First-principles data

r2SCAN predicts that an extra Mn atom in organosilicate glass (SiCOH) with one methyl group to each Si (charge state +2, averaged over the lowest-energy site in each cell) (remark: this method missed its lab check; the glass is a bond-switching model) has a NN distance around Mn of 2.12 Å.
RPBE on rescaled r2SCAN geometries predicts that a free-standing 1.24 nm thick (100) film of triniobium aluminide in Pm-3n (9 atomic layers thick, with two Al/Nb-terminated surfaces) (remark: not checked against measurements) has an energy per atom relative to the bulk crystal at 0 K (excess atoms referenced to Al metal) of 0.312 eV atom⁻¹ and an E_excess/A_nominal at 0 K (surplus atoms vs. metallic Al) of 1.73 J/m^2.
PBEsol predicts that the P21/c monoclinic phase of HfO2 with Lu dopants at 6.25% of cation sites and charge-neutralizing O vacancies at 1.56% of sites (epitaxially strained to the (001) plane of the polar phase at +2% biaxial strain, in its own lowest-energy orientation, single Hf30Lu2O63 SQS) (remark: not checked against measurements) has a calculated band-gap energy (counting any defect levels) of 3.6 eV.
r2SCAN predicts that HfSi2 in Cmcm (C49 structure, axes c < a < b, in tension along [100], other stresses relaxed) has a Young's modulus E in the linear elastic regime of 211 GPa.
PBEsol on HSE06 geometries gives the complex formed by indium on a lattice site and platinum on a lattice site in silicon (charge 0, spin 1/2, about Cs symmetry, nucleus: Si with 1 Pt at 2.34 Å and 3 Si at 2.34 to 2.35 Å, with the most spin) a Voronoi spin population of the atom of 0.156 electrons.
r2SCAN+rVV10 predicts that a single Sn adatom on diamond(111), with one H on each top C atom (remark: this method missed its lab check on metal adatoms) has an energy change on adsorbing an isolated atom on the surface (negative if bound) of -0.498 eV.
r2SCAN gives the complex formed by an arsenic atom occupying a silicon lattice site and a magnesium atom occupying a silicon lattice site in 4H-silicon carbide (4H polytype, charge -1, C1 symmetry, local vibrational mode: the highest of 5, mostly of atoms other than the defect's Mg) (remark: the structure may be metastable in r2SCAN; may lie within the host's longitudinal optical band) a kinetic energy distribution (KED) fraction for one carbon atom 2.06 Å from the defect's magnesium of 0.30 and a kinetic energy distribution (KED) fraction for one carbon atom 2.07 Å from the defect's magnesium of 0.29.
r2SCAN+rVV10 gives an N atom (in C6H18N3Ti; bonded to 2 C and Ti) of the adsorbed product of the step O-H* + Ti(NMe2)4 → O-Ti(NMe2)3* + HNMe2 on hydroxylated monoclinic ZrO2(-111) surface (4.5 bridging OH/nm²) (adsorbed at an areal density of 0.75/nm²) (remark: the product may have lower forms) a d(N–C) of 1.45 Å, a d(N–Ti) of 1.94 Å and a height relative to the topmost heavy atom of the surface before adsorption of 3.0 Å.
HSE06 predicts that the complex formed by a barium atom occupying a hafnium lattice site and a tungsten atom occupying a hafnium lattice site in baddeleyite-type hafnium oxide (charge +1, spin 1/2, about C1 symmetry, nucleus: W with 7 O at 1.79 to 2.25 Å, part of the defect, 4.68 Å from the atom with the most spin) (remark: transition-metal guests' couplings missed their lab check; a lower, rearranged state exists; the isotropic part lacks core polarization; in a test radical the isotropic part was over 25% off the all-electron value) has a ¹⁸³W anisotropic HFCC (A∥ − A_iso)/2 of 0.03 MHz.
r2SCAN predicts that Al at the Σ11 (113)[1-10] symmetric tilt grain boundary in fcc Au (substituting on the most open Au site, one solute atom per 0.71 nm²) (remark: this method missed its lab check) has a segregation energy from substitutional solution in bulk gold (negative when the solute is bound) of 0.11 eV.
PBEsol on HSE06 geometries gives the complex formed by a zirconium atom occupying a silicon lattice site and a zirconium atom occupying a silicon lattice site in α-quartz silica (charge +1, spin 1/2, about C1 symmetry, nucleus: Zr with 6 O at 1.90 to 2.83 Å, part of the defect, 2.17 Å from the atom with the most spin) (remark: the isotropic part lacks core polarization) an anisotropic component (A∥ − A_iso)/2 of the ⁹¹Zr hyperfine tensor of -0.19 MHz.
HSE06 on r2SCAN geometries predicts that an O atom (bonded to 3 Ga; 2.80 Å from the defect) at an O vacancy holding two H (charge 0; as two H on metals; the missing O was bonded to 3 Ga; nearest metals Ga at 1.8 Å, Ga at 2.1 Å, Ga at 2.2 Å, Ga at 3.1 Å and Zn at 3.4 Å) in amorphous Ga-Zn-O with Ga:Zn = 5:1 (remark: such values missed their lab check; a learned potential made the glass) has a C_Q(¹⁷O) of 4.93 MHz.